Ir (Fm3̄m), isolated 0.19 nm thick (100) slab, 1-atom-thick layer | DFT (r2SCAN) (remark: the relaxation wasn't fully converged; magnetic here, unlike the bulk, perhaps spuriously; functionals differ widely on its moments) | maximum magnetic moment per atomic site: 1.71 μB | signed sum of atomic magnetic moments in the 1-atom cell: 1.71 μB
TiN (100), bare, full inhibitor layer of methanethiol (bound by MeSH → CH3S* + ½ H2), surface cell area 1.78 nm², 6.2 molecules nm⁻² | RPBE//r2SCAN+rVV10 (remark: r2SCAN+rVV10 missed its lab check on layers' densities and losses; its electronic state is in doubt) | mean ΔEr per molecule: -0.23 eV | reaction energy of re-inserting the least stable molecule into the layer: 0.69 eV
SiH₂ on fluorinated α-Al₂O₃(0001) with 15.3 bridging F/nm², coverage 0.73 per nm², reacted: SiH2F (with F from the surface, on Al) | r2SCAN+rVV10 (remark: not checked against measurements; other products may be lower) | reactive adsorption energy from the gas (negative if exothermic): -0.61 eV
W native oxide, modeled as a-WO₃ with 4.1 OH/nm², reaction O-H* + MoO2Cl2 → O-MoO2Cl* + HCl at a full inhibitor layer of bis(dimethylamino)dimethylsilane (bound by SiMe2(NMe2)2 + 2 H* → SiC4H13N* + C2H7N; 2.0 per nm²), less one molecule per cell,, at a gas pressure of 10 Pa, in a 1.46 nm² simulation cell | transition-state theory on r2SCAN+rVV10 (remark: not checked against measurements; from a constrained structure, not a true saddle; one patch of a glass that a learned potential made; with estimated vibrations) | log10(net TOF / s⁻¹) at 250 °C, without competing reactions: 4.2 | log10(net TOF / s⁻¹) at 400 °C, without competing reactions: 4.1 | log10(net TOF / s⁻¹) at 550 °C, without competing reactions: 3.8
zinc-blende ZnSe (F-43m), interstitial Co, in the growth that favours it most, with chemical potentials relative to the elements of 0 eV for Co | r2SCAN with HSE06 band edges (remark: a lower state may be missing; not checked against measurements) | E_f(q = +2, EF = E_VBM): 0.10 eV | E_f(q = +1, EF = E_VBM): 0.51 eV | E_f(q = -1, EF = E_VBM): 5.79 eV | defect formation energy at mid-gap: 1.72 eV
wurtzite AlN with Ca on 8.33% of the cation sites and Ti on 8.33% of the cation sites, stress-free, one quasi-random Al40Ca4Ti4N48 cell | r2SCAN+rVV10 | average Z*_Born(N) for directions perpendicular to c: -2.63 e | mean Z*∥(N), parallel to c: -2.80 e
MoF₄ adsorbed on the Si-terminated Mo₃Si(110) surface | rev-vdW-DF2 (remark: a bond is so stretched that an adsorbate may be little more than its pieces) | nearest-neighbour distance from adsorbate Mo to surface Mo: 2.31 Å | shortest adsorbate-to-substrate Mo–Si bond distance: 2.79 Å | shortest adsorbate-to-substrate F–Si bond distance: 1.68 Å | longest molybdenum-fluorine bond length in the adsorbate: 2.23 Å
SnO₂(110) (rutile, fluorinated, F coverage 9.3 nm⁻²), reaction Sn(CH3)* + F* + CH4(g) → Sn(CH3)2* + HF(g) at a top Sn atom (originally bonded to 5 O and 1 F), simulation cell with a 1.29 nm² cross-section parallel to the surface | RPBE//r2SCAN+rVV10 (remark: not checked against measurements; a state may be metastable; sensitive to the slab's thickness) | reaction energy ΔE for taking up the ligand: 2.09 eV
gas-phase reaction Al(OH)2 → Al(OH) + OH | a collision-limit estimate on ωB97M-V//PBE0-D3(BJ) (remark: not checked against measurements) | log10 of the upper-bound first-order rate constant (s⁻¹) in the high-pressure limit at 200 °C: -17.2 | log10 of the upper-bound first-order rate constant (s⁻¹) in the high-pressure limit at 300 °C: -11.3 | log10 of the upper-bound first-order rate constant (s⁻¹) in the high-pressure limit at 400 °C: -7.1
freestanding ZrO₂ membrane with (010) faces and 5 cation layers, derived from the monoclinic P21/c polymorph, unpassivated | one-shot HSE06 on r2SCAN+rVV10 orbitals and geometries (remark: not checked against measurements; it may have no barrier to the lower form; only metastable; the k-mesh can miss a band edge) | electron affinity (EA) from the bulk conduction band minimum, higher-vacuum-level face: 3.52 eV | Eea relative to the bulk conduction-band edge (face with the lower vacuum energy): 3.37 eV
reaction AlCpCl* → Al(Cp)* + Cl* on Al/Ni-terminated NiAl(110) | rev-vdW-DF2 (remark: this method missed its lab check) | energy barrier for the surface reaction from the adsorbed initial state: 0.13 eV
gas-phase reaction Ru(EtCp)Me(CO)2 + SiH4 → Ru(EtCp)H(CO)2 + SiH3Me | ωB97M(2)//PBE0-D3(BJ) (remark: not checked against measurements) | ΔrH(298 K): -63.0 kJ/mol
loss of one H atom from adsorbed CH₃C(O)CHCHCHCH to the Ru(0001) surface, leaving CH₃C(O)CHCHCHC* and H* | RPBE//rev-vdW-DF2 | energy barrier for the surface reaction from the adsorbed initial state: 0.32 eV
ferroelectric LiTaO3 (R3c), Al on Ta's site | hybrid DFT (HSE06) (remark: this charge state isn't settled) | Al–O nearest-neighbour bond length for charge +1: 1.77 Å | Al off-site displacement, q = +1: 0.51 Å | Al–O nearest-neighbour bond length for charge -2: 1.89 Å | Al off-site displacement, q = -2: 0.02 Å
Al-for-In substitution with H introduced near the bixbyite In₂O₃(001)/amorphous Al₂O₃ heterointerface, 1.1 Å past interface 1 into the bixbyite In₂O₃ | HISS (remark: one site in one model; not checked against measurements) | dissociation energy for release of a free H atom, defect charge q = +1 in both initial and final states: 5.62 eV | energy needed to detach the bound H as a free atom when EF lies at the bixbyite In₂O₃ valence band maximum (VBM): 4.45 eV | BE w.r.t. free H atom (positive = bound, midgap EF in bixbyite In₂O₃): 5.11 eV | energy gain on capture of a neutral H atom from vacuum (Fermi level at the CBM of In₂O₃ in the bixbyite structure, positive if exothermic): 3.34 eV
Al(N(CH3)2)(CH3) adsorbed on Mo(110) | r2SCAN+rVV10//rev-vdW-DF2 (remark: the same calculation in rev-vdW-DF2 missed its lab check) | formation energy relative to Al(s), CH₄(g), NH₃(g) and H₂(g): 0.25 eV
amorphous SiO₂ with a surface F coverage of 4.1 nm⁻², etch step (*O)SiF3 + CF4(g) → *OCF3 + SiF4(g) (CF4 breaking the last Si-O back bond; once the site has reacted with 1 HF), Si site with initial Si-F bond lengths of 1.56, 1.57 and 1.57 Å and Si-O of 1.61 Å, cleavage of the 1.61 Å bond, 1.45 nm² surface cell | r2SCAN+rVV10 (remark: one patch of a glass that a learned potential made; one site of one small amorphous model; the surface is metastable, as it has a lower form) | dipole change Δμ per cell along the outward surface normal (TS minus starting surface): 0.39 e Å | Δμ per cell along the outward normal (final minus initial surface, any gaseous product removed): 0.01 e Å
hexagonal GaN, Al–vacancy complex (Al_Ga–V_Ga), charge -1, spin 1, about C1 symmetry, nucleus: Ga with 4 N at 1.92 to 1.96 Å, 1.92 Å from the atom with the most spin, the 3rd highest in isotropic coupling's size of 3 such | PBEsol on HSE06 geometries (remark: the isotropic part lacks core polarization) | Fermi contact term for ⁶⁹Ga: -38.7 MHz | anisotropic part (A∥ − a_iso)/2 of the ⁶⁹Ga hyperfine interaction: 0.64 MHz
the gas-phase reaction Ni(Me-amd)2 → Ni(Me-amd)(CH3) + CH3NCNCH3, Me-amd: N,N'-dimethylacetamidinate | PBE0-D3(BJ) (remark: a bond opens before this saddle, over an unknown barrier) | abs(ν_imag) at the TS: 411 1/cm | breaking C–C bond length in the transition state: 1.919 Å | Ni–N distance in the transition state, breaking bond: 3.183 Å | nickel-carbon distance in the activated complex (bond being formed): 2.015 Å
amorphous phase of In-Ga-Zn-O with 5:1:6 cation stoichiometry, O atom (bonded to 3 In and 1 Zn; 3.68 Å from the defect) at an O vacancy (charge 0; the missing O was bonded to 3 In; nearest metals In at 1.3 Å, In at 2.2 Å, In at 3.0 Å, Zn at 3.3 Å and In at 3.3 Å) | HSE06 on r2SCAN geometries (remark: such values missed their lab check; a learned potential made the glass; includes a lasting rearrangement of the glass; the sign means little, as η is near 1) | oxygen-17 quadrupolar coupling C_Q: -1.48 MHz
non-crystalline InGaZnO₄, O atom (neighbours Ga at 1.85 Å (which has 3 O), Ga at 1.89 Å (4 O), In at 2.16 Å (5 O); 3.09 Å from the defect) at an O vacancy (charge +1; the missing O was bonded to 1 In, 1 Ga and 2 Zn; nearest metals Ga at 1.9 Å, Zn at 2.2 Å, Zn at 2.3 Å, In at 2.4 Å and Zn at 3.3 Å) | DFT (r2SCAN) (remark: not checked against measurements; a learned potential made the glass; it may ionize in a larger cell; this form is never the stable one in HSE06) | ¹⁷O isotropic hfcc: -63.7 MHz | principal ¹⁷O HFCC (smallest in magnitude): -54.8 MHz | intermediate-magnitude principal component of the oxygen-17 hyperfine interaction: -54.9 MHz | oxygen-17 principal hyperfine parameter A of largest magnitude: -81.5 MHz
gaseous Rh(CO)(NH3)⁻, singlet, anion of: ammine(carbonyl)rhodium | ωB97X-D3(BJ) | vibrational zero-point energy: 1.222 eV | lowest vibrational frequency in the harmonic approximation: 82 1/cm | highest harmonic frequency: 3611 1/cm
amorphous In-Ga-Zn oxide (In:Ga:Zn = 1:1:2), O atom (neighbours Ga at 1.83 Å (which has 4 O), Ga at 1.96 Å (5 O), Zn at 2.00 Å (4 O)), defect-free, quenched sample 1, 1 eV broadening, energy scale calibrated to ZnO's measured peak | LAK with a full core hole on r2SCAN geometries (remark: such values missed their lab check; a learned potential made the glass) | O K-edge onset energy (σ = 0.25 Mb): 532.07 eV | spectral centroid Ec of the oxygen K-edge absorption in the range 528 to 548 eV: 538.92 eV | photon energy of the 1st of 3 absorption maxima at the oxygen K edge: 533.7 eV | O K-edge absorption peak energy (2nd of 3 peaks): 541.5 eV | energy of the 3rd of 3 peaks in the O K-edge XAS spectrum: 547.2 eV
gas-phase dissociative electron attachment e⁻ + GaMe2(CH2SiMe3) → GaMe(CH2SiMe3)⁻ + CH3 | ωB97M-V//ωB97X-D3(BJ) (remark: not checked against measurements) | 0 K thermochemical threshold energy: 2.06 eV
pseudomorphic Zr on bare cubic TaN(100) | r2SCAN+rVV10 (remark: this method missed its lab check on wetting; depends on the slab's thickness, as the crystal is unstable; a soft, vacancy-free slab, unlike the real crystal; the slab's layers can slide, which moves energies by 0.2 eV) | ΔE per atom for adding monolayer 1 from unstrained bulk metal (< 0 for wetting): -0.69 eV | film growth energy per atom for monolayer 2, referenced to the relaxed bulk metal: 0.26 eV | change in surface energy on adding the first monolayer, relative to the bulk metal: -1.15 J/m² | Eb per atom at 1 ML vs. free atoms (positive = bound): 6.65 eV
V_N at a (213̄0) 180° domain wall in wurtzite AlN, IDB* structure, kink-kink separation 2.5 cells, kink-mediated wall motion using the existing kinks, defect charge state q = +1, areal density 1/(82 Å²) on the wall | HSE06 on r2SCAN+rVV10 geometries (remark: not checked against measurements; uncorrected for its images' field, which can attract the wall) | defect–domain-wall binding energy (positive = attractive): 0.216 eV | defect energy offset between the two domains, magnitude: 0.000 eV
gaseous BiH2, name: bismuth dihydride | ωB97M-V//ωB97X-D3(BJ) | proportion of Bi 6p character in the extra electron's orbital in the optimised anion structure: 99 % | excess-electron orbital RMS radius (optimised anion): 2.0 Å
interstitial fluorine in amorphous indium gallium zinc oxide (In:Ga:Zn = 5:1:3), fluoride site at q = -1, bond lengths F–Zn 2.02 Å, F–In 2.33 and 2.38 Å, Fermi level at the CBM, relative to ½F₂ | DD-PBE0 (remark: a learned potential made the glass; not checked against measurements; one site in one model) | formation energy in charge state -1: -3.19 eV
Li₂CdPb intermetallic (F4̄3m), crystal structure from r2SCAN | r2SCAN + spin-orbit coupling (remark: the lattice has imaginary phonons at 295 K in one or more functionals) | vF (Fermi-surface average): 7.35 ×10⁵ m/s
one Sr atom on free-standing pristine monolayer 1H-NbS2, at the transition state for passing through | rev-vdW-DF2 | out-of-plane distance from the center plane of the sheet: 0.55 Å | Bader charge on the Sr atom: 1.35 e | atomic moment of strontium by Hirshfeld analysis: 0.00 μB | net spin moment: 0 μB | nearest-neighbor Sr–S distance: 2.67 Å | nearest-neighbor Sr–Nb distance: 3.21 Å
an isolated pair of neutral In and I atoms, lowest electronic state found, relative to the separate atoms | scalar-relativistic r2SCAN (remark: not checked against measurements) | interatomic potential at 1.4 Å: 54.42 eV | interatomic potential at 1.5 Å: 36.24 eV | interatomic potential at 1.6 Å: 23.88 eV | interatomic potential at 1.8 Å: 9.328 eV | interatomic potential at 2 Å: 2.143 eV | interatomic potential at 2.2 Å: -1.358 eV
aqueous [LaCl2(H2O)7]⁺, capped square antiprismatic, singlet | B3LYP-D4/C-PCM with 12 explicit outer waters (remark: a species often fell apart among outer waters) | av. La–Cl bond distance: 3.140 Å | average La–OH₂ bond length: 2.665 Å | hydrogen-bond number NHB (donor: solute, acceptor: outer waters): 11 | number of solute–outer water hydrogen bonds with the solute as acceptor: 8